Compound & System & Functional & Remark & Energetically favored charge state with the Fermi level at the top of the valence band of amorphous Si$_3$N$_4$ [e] & Stable defect charge for the Fermi level at the bottom of the conduction band of amorphous Si$_3$N$_4$ [e] \\
\hline
N dangling bond (back-bonded to two Si) near the SiO$_2$/Si$_3$N$_4$ interface & distance from interface 1 into the amorphous Si$_3$N$_4$: 0.4 Å & r2SCAN & one site in one model; shallow levels aren't counted & 0.00 & -1 \\